Computed values

crystal, system, method, remark, apparent activation energy relative to the gas-phase reactant [eV]
the reaction MoF6* → MoF5* + F* on Mo(321) precovered with 10.8 O per nm², 1.11 nm² cell, optB88-vdW//rev-vdW-DF2, "the same calculation in rev-vdW-DF2 missed its lab check on clean surfaces' barriers; the layer rearranges into a higher form than its reference, and a lower one may exist; further bonds break past the saddle", -1.64